| Crystal | Space group | Method | Remark | Result |
|---|---|---|---|---|
| TaPtGa | F-43m, cubic | TASK | - | electron effective mass 0.23 m₀ |
| TiV2RuN2 | Imm2, orthorhombic | MS-PBEl | doubtful: it includes the strain energy of another functional's geometry | formation enthalpy -0.7 eV atom⁻¹ |